We ran G0W0@ωB97X-D3(BJ)//ωB97X-D3(BJ) on gaseous InH3(NCMe) (name: (acetonitrile)trihydridoindium) and found that its IE of occupied level 1, numbered from the top with degenerate levels merged is 9.6 eV.
We ran rev-vdW-DF2 on Hf(NH₃)F₄(ads) → Hf(NH₃)F₃(ads) + F(ads) on HfN(100) with mixed Hf/N termination (remark: this method puts whole depositions too far uphill) and found that its reaction energy for separately adsorbed reactants and products is 0.64 eV.